Q: What does a mean-field microkinetic model on rev-vdW-DF2 (worse than guessing on published processes) give for thermal ALD of CoAl on Al/Co-terminated CoAl(110) from Co(tmeda)Cl2, then AlI3, then H2 (doses: 10 Pa for 2 s then 100 Pa for 10 s then 100 Pa for 10 s, with 5 s purges, tmeda: tetramethylethylenediamine) (remark: this model missed its lab check; the model has no sink for the precursor's carbon, so any that stays limits growth; by-products leave only because the model's crowding weakens their binding; self-limited growth)?
A: The net Al growth per cycle (400 °C) is 2.4 atoms/nm² and the net Co growth per cycle (400 °C) is 2.4 atoms/nm².

Q: What does a mean-field microkinetic model on r2SCAN+rVV10//rev-vdW-DF2 (worse than guessing on published processes) give for thermal ALD of Ni2Al3 on Al-terminated Ni2Al3(10-11) from Ni(CH2CHCH2)2, then Al(CH3CH(CH2)CH3)3 (doses: 10 Pa for 2 s then 100 Pa for 10 s, with 5 s purges) (remark: this model missed its lab check; growth from the precursor alone may be false; the precursor already loosens a ligand as it lands; the model has no sink for the precursor's carbon, so any that stays limits growth; no growth of Ni2Al3, with solid C favoured; that may be false, as this functional puts deposition too far uphill; the co-reactant alone keeps depositing its own metal; a gap in growth may be false, as a full layer can jam in the model)?
A: The net Al growth per cycle (300 °C) is 0.00 atoms/nm², the net Ni growth per cycle (300 °C) is 0.00 atoms/nm², the net Al growth per cycle (400 °C) is 0.00 atoms/nm² and the net Ni growth per cycle (400 °C) is 0.00 atoms/nm².

Task: estimate the result of a mean-field microkinetic model on RPBE//rev-vdW-DF2 (worse than guessing on published processes) for thermal ALD of NiAl on Al-terminated NiAl(100) from Ni(CO)4, then Al(CH3CH(CH2)CH3)3 (doses: 10 Pa for 2 s then 100 Pa for 10 s, with 5 s purges) (remark: this model missed its lab check; growth from the precursor alone may be false; the model has no sink for the precursor's carbon, so any that stays limits growth; saturation is unsure, as dense layers rebuild the surface; unlimited, CVD-like growth from an endless supply of gas, off the film's composition, with solid C favoured; the co-reactant alone keeps depositing its own metal; not yet steady).
Answer: net Al growth per cycle (400 °C) 0.20 atoms/nm² and net Ni growth per cycle (400 °C) 0.73 atoms/nm²

Q: What does a mean-field microkinetic model on optB88-vdW//rev-vdW-DF2 (worse than guessing on published processes) give for thermal ALD of CuAl2 on Al/Cu-terminated θ-CuAl2(101) from Cu(hfac)(vtms), then Al(CH3)3, then H2 (doses: 10 Pa for 2 s then 100 Pa for 10 s then 100 Pa for 10 s, with 5 s purges, hfac: hexafluoroacetylacetonate, vtms: vinyltrimethylsilane, SiC5H12) (remark: this model missed its lab check; the precursor already loosens a ligand as it lands; the model has no sink for the precursor's carbon, so any that stays limits growth; saturation is unsure, as dense layers rebuild the surface; no growth of CuAl2, with solid Al2O3 favoured; that may be false, as this functional puts deposition too far uphill)?
A: The net Al growth per cycle (300 °C) is 0.010 atoms/nm² and the net Cu growth per cycle (300 °C) is 0.00 atoms/nm².

Task: estimate the result of a mean-field microkinetic model on RPBE//rev-vdW-DF2 (worse than guessing on published processes) for thermal ALD of CuAl on Al/Cu-terminated η2-CuAl(001) (axes b < c < a) from [Cu(iPr-amd)]2, then Al(N(CH3)2)3, then H2 (doses: 10 Pa for 2 s then 100 Pa for 10 s then 100 Pa for 10 s, with 5 s purges, iPr-amd: N,N'-diisopropylacetamidinate) (remark: this model missed its lab check; growth from the precursor alone may be false; the precursor already loosens a ligand as it lands; the model has no sink for the precursor's carbon, so any that stays limits growth; the cycles deposit an excess of the co-reactant's metal, off the film's composition; the co-reactant alone keeps depositing its own metal).
Answer: net Al growth per cycle (300 °C) 39000 atoms/nm² and net Cu growth per cycle (300 °C) 0.75 atoms/nm²

Task: estimate the result of a mean-field microkinetic model on rev-vdW-DF2 (worse than guessing on published processes) for IrAl thermal ALD on Al/Ir-terminated IrAl(110) using IrCl(CO)3 followed by Al(CH3CH(CH2)CH3)3 (doses: 10 Pa for 2 s then 100 Pa for 10 s, with 5 s purges) (remark: this model missed its lab check; growth from the precursor alone may be false; the model has no sink for the precursor's carbon, so any that stays limits growth; saturation is unsure, as dense layers rebuild the surface; self-limited growth, off the film's composition).
Answer: net Al growth per cycle (100 °C) 0.096 atoms/nm² and net Ir growth per cycle (100 °C) 0.17 atoms/nm²